A complex of a Si antisite on the C site and a substitutional vanadium impurity at the Si site in 4H-carborundum (space group P6_3mc) (4H polytype, charge -1, spin 1, on the quasi-cubic site of C and the quasi-cubic site of Si, about C3v symmetry, nucleus: Si with 3 C at 1.88 to 1.89 Å and 1 Si at 2.17 Å, 3.78 Å from the atom with the most spin, mean of 3 alike) was studied in DFT-HSE06 (remark: the isotropic part lacks core polarization), where its weakest principal silicon-29 hyperfine coupling equals -10.2 MHz, its middle principal silicon-29 HFC value by magnitude equals -10.3 MHz and its largest-magnitude principal component of A(²⁹Si) equals -12.9 MHz.